## Al$_{2}$GaB$_{2}$As$_{5}$ [No. 160], Pb-for-Ga substitution ($\mathrm{Pb_{Ga}}$), 1 out of 4
AM05 results
remark: doubtful
net spin moment of the cell: 0.466 μB
largest spin moment on one atom: 0.070 μB

## Fe2P-type Pd$_{2}$Ge
DFT-PBEsol results
elastic constant C33: 168.1 GPa
elastic constant C44: 88.63 GPa
Poisson's ratio (Hill average): 0.399
longitudinal speed of sound in a polycrystal: 4.585 km/s
transverse speed of sound in a polycrystal: 1.880 km/s
elastic Debye temperature: 258.6 K

## In$_{2}$Y$_{6}$NO [No. 225], neutral Y vacancy ($\mathrm{V_{Y}}$), 40 atoms per supercell, pure elements as reference
DFT (LDA) results
remark: doubtful: it includes the strain energy of another functional's geometry
formation energy: 2.17 eV

## chalcopyrite CdGeAs$_{2}$
DFT-PBEsol results
remark: doubtful: the k-points may have missed a band edge, or a crossing of bands
calculated gap between filled and empty levels: 0.037 eV
calculated widest gap near the Fermi level: 0.251 eV
experiment: band gap = 0.53 eV (0 K)

## AuPtW (001) [No. 129], 12.3-Å-thick slab
DFT-r2SCAN results
mean distance to the nearest neighbour: 2.733 Å
distance between the film's outermost nuclei: 10.17 Å
shortest distance between two atoms: 2.703 Å

## VTiTa$_{3}$C$_{5}$ [No. 160]
HISS results
density of states within about 0.4 eV of the Fermi level: 0.264 states/eV per atom

## Sc$_{2}$S$_{2}$BrI [No. 25]
r2SCAN+rVV10 results
hole mass (harmonic mean over directions): 0.490 m_e

## Sn$_{3}$AlCa$_{4}$ [No. 15], Zr-for-Ca substitution ($\mathrm{Zr_{Ca}}$), 1 out of 16
DFT-r2SCAN results
substitution energy: 1.51 eV

## HfFr$_{4}$Te$_{4}$ (110) [No. 121], 5.5-Å-thick slab
MS0 results
ionization potential: 3.78 eV

## SnInAu [No. 8], Cd-for-In substitution ($\mathrm{Cd_{In}}$) (site 2 of 4), 1 out of 12
HISS results
density of states within about 0.4 eV of the Fermi level: 0.303 states/eV per atom

## CoSc$_{7}$Cl$_{12}$ [No. 148], Ca-for-Sc substitution ($\mathrm{Ca_{Sc}}$) (next to 5 Cl and 1 Co), 1 out of 14
r2SCAN+rVV10 results
net spin moment of the cell: 1 μB
largest spin moment on one atom: 0.196 μB

## Sc$_{3}$SiSe$_{2}$ [No. 15]
DFT-r2SCAN results
volume: 20.5 Å³ per atom